{"compound": "rhombohedral Bi₂Se₃", "system": "Hf substituting for Bi", "method": "DFT-HSE06", "minimum Hf–Se interatomic distance in charge state +1 [Å]": 2.67, "distance of the Hf atom from the lattice site, charge +1 [Å]": 0.20}
{"compound": "B1 PbSe", "system": "Hf substituting for Pb", "method": "DD-RSH-CAM", "minimum Hf–Se interatomic distance in charge state +2 [Å]": 2.71, "distance of the Hf atom from the lattice site, charge +2 [Å]": 0.00}